When sulfur replacing selenium (S_Se) (site 1 of 2) in Ag1 La5 Se8 (space group #82) (sublattice concentration 1/16) is calculated with r2SCAN, the lattice parameter a is 9.032 Å, the unit-cell parameter c is 9.128 Å, the mean dopant-site bond length (CN = 9) is 3.191 Å and the relative change in mean atomic volume is -0.376 %.

Measurements on InGaO3 (β-Ga2O3 type, C2/m) find a band gap of 3.3 eV (approximate). We ran HISS on hexagonal InGaO3 (space group P63/mmc) and found that its computed widest DOS gap near the Fermi level EF is 4.567 eV and its computed E_LUMO − E_HOMO is 4.567 eV.

When ordered Hf₀.₅Ti₀.₅WO₄ (space group #71) is calculated with PET-OMat-S (machine-learned potential) (remark: doubtful: it relaxed to a cell whose proportions differ from the given one's by over 8%), the lowest Γ-point phonon frequency excluding acoustic modes (imaginary reported as negative) is -349.1 cm⁻¹.

When aluminum replacing magnesium (Al_Mg) (next to 6 Mg and 8 Zn) in Mg5 Pt1 Zn4 (space group #123) (sublattice concentration 1/20) is calculated with r2SCAN+SOC (remark: doubtful), the density of states within about 0.4 eV of the Fermi energy is 0.276 states/eV per atom.

When the (11-20) surface of SrPb2Te3 (space group P-3m1) (11.5 Å film) is calculated with PBEsol, the electron affinity is 3.52 eV.

We ran HSEsol on phosphorus replacing copper (P_Cu) in Ca2 Cu1 O3 (space group #71) (sublattice concentration 1/5) and found that its density of states within about 0.4 eV of the Fermi energy is 0.096 states/eV per atom.

When the (11-20) face of Ca2 Mg1 S3 (space group #164) (9.7 Å thick film) is calculated with HISS, the computed lowest direct bandgap is 3.446 eV.

When Cd substituting for Mg (next to 12 Mg) in Mg3Sc2Ru (space group P4/mmm) (1 in 27) is calculated with r2SCAN, the lattice parameter a is 3.245 Å, the unit-cell parameter c is 11.86 Å, the mean dopant-site bond length (CN = 12) is 3.121 Å and the relative change in mean atomic volume is -0.378 %.

When the (010) face of Al4 Hf1 Ni2 Y1 (space group #38) (8.1 Å thick film) is calculated with PET-OMat-S (machine-learned potential), the surface formation energy is 1.63 J/m².

We ran LDA on the (110) surface of Pd2Au2Ag3 (space group C2/m) (11.0 Å film) and found that its work function is 5.18 eV.

When the (10-10) face of ordered YPt₂In₀.₅Ga₀.₅ (space group #164) (11.5 Å thick film) is calculated with PET-OMAD-S (machine-learned potential), the surface formation energy is 1.73 J/m².

When Ag3 Cr1 S4 (space group #121) is calculated with rVV10, the density of states within about 0.4 eV of the Fermi energy is 0.366 states/eV per atom, the spin polarization near EF is 68.47 % and the maximum site-projected spin moment is 1.204 μ_B.

When the (110) surface of TiMnPtAl (space group F-43m) (6.3 Å film) is calculated with PBEsol, the work function is 4.67 eV.

When ordered AlP₀.₅Sb₀.₅ (space group #166) is calculated with PBEsol, the density of states within about 0.4 eV of the Fermi energy is 0.344 states/eV per atom.

We ran vdW-DF-cx on the (110) surface of TiPdNiGa (space group F-43m) (8.5 Å film) and found that its work function is 4.38 eV.

When the (001) face of Bi1 Mg6 Sn5 (space group #71) (7.2 Å thick film) is calculated with LDA (remark: doubtful), the density of states within about 0.2 eV of the Fermi energy is 0.477 states/eV per atom.